Calculated properties

rhombohedral CdInAsS (space group No. 160), (11-20) surface, 8.5 Å film | r²SCAN+SOC | EA: 4.00 eV
monoclinic Sb2SeTe2 (space group No. 12), 2D form, 2 layers | DFT-HSE06 | EA: 4.58 eV
trigonal Pb2CdSe3 (space group No. 164), (10-10) surface, 7.3 Å film | HSE12 | EA: 3.67 eV
SrHOBr (space group P63mc), (11-20) surface, 4.1 Å film | WC | EA: 1.12 eV
CaLaPTe (space group R3m), (11-20) surface, 15.1 Å film | HSE12 | EA: 2.88 eV
rhombohedral InAl4As4Sb (space group No. 160), (11-20) surface, 6.2 Å film | DFT-HSE06 | EA: 4.72 eV
InGa4As5 (space group Cm), (010) surface, 6.1 Å film | DFT-PBEsol | EA: 4.79 eV
ilmenite-type sodium manganese trichloride, (10-11) surface, 10.8 Å film | r²SCAN+rVV10 | EA: 2.66 eV
monoclinic CoTiRhSe4 (space group No. 8), (010) surface, 5.2 Å film | DFT-HSE06 | EA: 4.74 eV
ceria (CeO2) (space group No. 225), (111) surface, 9.3 Å film | HSEsol | EA: 3.74 eV [experiment: CeO2 (Fm-3m): electron affinity = 4 eV (from conduction band minimum versus vacuum)]
rhombohedral Ca2SCl2 (space group No. 166), 2D form, 2 layers | r²SCAN+D4 | EA: 3.17 eV
double perovskite La2MnNiO6 (space group No. 14), (010) surface, 10.8 Å film | r²SCAN+rVV10 | EA: 4.39 eV
monoclinic CsHgFCl2 (space group No. 11), (010) surface, 6.7 Å film | DFT (LDA) (remark: doubtful: the cells may differ in a second way, such as a distortion that only some of them made, so their differences needn't come from the stated change) | EA: 3.55 eV
Mo3S2Se4, neutral v_S (site 1 of 2) in a sheet, 27-atom cell | HISS (remark: doubtful) | EA: 4.13 eV
SnGe (space group P21), (100) surface, 12.6 Å film, hydrogen-capped | PBEsol+D3(BJ) | EA: 4.17 eV
PtSe2Br2 (space group C2/m), sheet, 3 layers | HLE17 | EA: 7.03 eV
Hf3Zr2S4Se6, 2D form | HISS | EA: 4.93 eV
trigonal rubidium iron molybdate (space group No. 147), (10-10) surface, 4.9 Å film | DFT-HSE06 (remark: not the ground state) | EA: 5.42 eV
rhombohedral Al2PAs (space group No. 166), (11-20) surface, 3.6 Å film | DFT-HSE06 | EA: 4.20 eV
tetragonal Ga3NP2 (space group No. 119), (100) surface, 7.3 Å film | HSEsol | EA: 4.20 eV
trigonal CeTi2O6 (space group No. 162), (11-20) surface, 5.1 Å film | HSE12 | EA: 4.07 eV
NbSeI (space group F-43m), (110) surface, 9.4 Å film | DFT-r2SCAN | EA: 4.92 eV
InMnGaF6 (space group P312), (11-20) surface, 10.9 Å film | DFT-r2SCAN | EA: 2.78 eV
Sr2ScO3F (space group P4/nmm), (100) surface, 6.0 Å film | SOGGA | EA: 1.46 eV
triclinic LiC2HO2 (space group No. 2), (010) surface, 9.4 Å film | r²SCAN+rVV10 | EA: 3.20 eV
trigonal BeZnTe2 (space group No. 156), (11-20) surface, 10.3 Å film | PBEsol+D3(BJ) | EA: 3.43 eV
KNaGdTaO5 (space group P4/nmm), (100) surface, 11.3 Å film | HISS | EA: 0.80 eV
trigonal H2P2ZrO6 (space group No. 147), 2D form, 1 layer | TASK | EA: 1.13 eV
orthorhombic neptunium triiodide (space group No. 63), 2D form, 1 layer | rVV10+SOC | EA: 4.46 eV
tetragonal AgZn2GaO4 (space group No. 121), (100) surface, 12.0 Å film | HISS | EA: 5.71 eV
monoclinic InAlS3 (space group No. 12), 2D form, 1 layer | DFT (LDA) | EA: 5.17 eV
monoclinic CoFCl (space group No. 11), 2D form, 2 layers | sX-LDA | EA: 2.73 eV